At the PBE+D3(BJ) level, InSbSe2Te [R3m] (remark: doubtful) shows a hole mass (harmonic mean over directions) of 0.297 m_e.
At the DFT (LDA) level, TiNbO4 [I-4m2] shows a net magnetic moment of 0.09 μB/atom.
At the DFT (r2SCAN) level, Si3C [R3m] (at 20 GPa) (remark: doubtful: it relaxed to a cell whose proportions differ from the given one's by over 8%) shows a density of states within about 0.2 eV of the Fermi level of 0.212 states/eV per atom and a mean Fermi velocity of 9.616 10⁵ m/s.
According to SCAN, LiCaMg2 [P4/mmm] ((001) biaxial strain, ε = +3.6%) has a density of states within about 0.2 eV of the Fermi level of 0.537 states/eV per atom and a mean in-plane stress, positive in tension of 1.345 GPa.
According to rev-vdW-DF2, a sheet of ScSbTe3 has an electron affinity of 4.48 eV.
According to CHGNet 0.3.0 (machine-learned potential), a sheet of MoSSe (+2% biaxial strain in its plane) (remark: without LO-TO splitting) has a highest zone-center phonon frequency of 360 cm-1.
At the DFT (LDA) level, Cr4CN3 [Cmmm] shows a density of states within about 0.2 eV of the Fermi level of 0.898 states/eV per atom, a spin polarisation near the Fermi level of 25.65 % and a largest spin moment on one atom of 1.434 μB.
At the DFT (PBE) level, GaAl2P3 [P3m1] shows a calculated smallest direct gap of 2.118 eV.